{"compound": "silver indium disulfide", "space_group": "P-4m2", "method": "HSEsol", "calculated smallest direct gap [eV]": 1.239, "experiment": "AgInS2 (chalcopyrite, I-42d): band gap = 1.9 eV (direct, at unspecified low temperature, electroreflectance)"}
{"compound": "Cd4Zn3S6Se", "space_group": "R3m", "system": "-0.5% biaxial strain parallel to (0001)", "method": "SevenNet-l3i5 (machine-learned potential)", "lowest zone-centre optic mode frequency (negative when imaginary) [cm-1]": 22.41}
{"compound": "BaLaCuS2Te", "space_group": "Cmcm", "method": "PBEsol", "volume [A^3/atom]": 28.6}
{"compound": "AlLaAg2", "space_group": "R-3m", "method": "PET-OMAD-S (machine-learned potential)", "remark": "without LO-TO splitting", "highest Γ-point phonon frequency [cm-1]": 236}
{"compound": "ZrNi4Ga", "space_group": "F-43m", "method": "PET-OMat-S (machine-learned potential)", "remark": "without LO-TO splitting", "highest Γ-point phonon frequency [cm-1]": 374}
{"compound": "ScZnAlO4", "space_group": "R3m", "system": "-3.6% uniaxial strain along [0001]", "method": "r2SCAN", "calculated E_gap [eV]": 3.97}
{"compound": "La2Al3Ga", "space_group": "Pmm2", "method": "PBEsol", "formation energy per atom [eV atom⁻¹]": -0.51}
{"compound": "LiSrCuF6", "space_group": "P312", "method": "LDA", "net magnetization [Bohr magnetons per atom]": 0.22}